r2SCAN run on PtAu (space group P63mc) finished: magnetic moment per atom = 0.00 μB per atom
r2SCAN+rVV10 run on Ta2O3Cl4 (space group C2/m) finished: magnetic moment per atom = 0.00 μB per atom
r2SCAN+rVV10 run on Cu2GeTeI2 (space group P3m1) finished: magnetic moment per atom = 0.00 μB per atom
r2SCAN run on RbNaIrO4 (space group P-1) finished: magnetic moment per atom = 0.00 μB per atom
HSEsol run on orthorhombic CsSnBr3 (space group Pnma) finished: magnetic moment per atom = 0.00 μB per atom
r2SCAN+rVV10 run on Li5Fe2N4 (space group C2) finished: magnetic moment per atom = 0.09 μB per atom
r2SCAN run on NiHfS2 (space group P21/m) finished: magnetic moment per atom = 0.00 μB per atom
r2SCAN run on KAg2PS4 (space group I-42m) finished: magnetic moment per atom = 0.00 μB per atom
r2SCAN+rVV10 run on BiAu3O2Br2 (space group C2/m) finished: magnetic moment per atom = 0.00 μB per atom
r2SCAN+rVV10 run on LiCl·H2O (space group Pmm2) finished: magnetic moment per atom = 0.00 μB per atom
r2SCAN run on Pr2MgGe2 (space group P4/mbm) (remark: 4f moments left out) finished: magnetic moment per atom = 0.00 μB per atom
PBE run on Cs2Mg2FeTe4 (space group Ibam) finished: magnetic moment per atom = 0.00 μB per atom
r2SCAN run on Li3La3Bi4 (space group I-43d) finished: magnetic moment per atom = 0.00 μB per atom
r2SCAN run on W4OsC3 (space group R-3m) finished: magnetic moment per atom = 0.00 μB per atom
r2SCAN run on Th2SbTe (space group Fm-3m) finished: magnetic moment per atom = 0.00 μB per atom
PBE run on YIr (space group P6_3/mmc) finished: magnetic moment per atom = 0.00 μB per atom